Simulation summary

evGW0@r2SCAN run on Li3LaAs2 (space group P-3m1) finished: calculated bandgap energy = 0.74 eV